First-principles data

| formula | symmetry | system | functional | result |
|---|---|---|---|---|
| CoGe | No. 194 | - | DFT-r2SCAN | density of states within about 0.2 eV of the Fermi level 0.523 states/eV per atom |
| CaCuO2 | No. 123 | +3.6% shear strain between [001] and [100] | DFT-HSE06 | density of states within about 0.2 eV of the Fermi level 0.139 states/eV per atom; energy relative to the unstrained cell 1.692 meV/atom; shear stress 1.294 GPa |
| FeB-type SiTi | - | - | DFT-PBEsol | density of states within about 0.2 eV of the Fermi level 0.297 states/eV per atom |
| AgCu5 | P-62m | - | WC | density of states within about 0.2 eV of the Fermi level 0.312 states/eV per atom |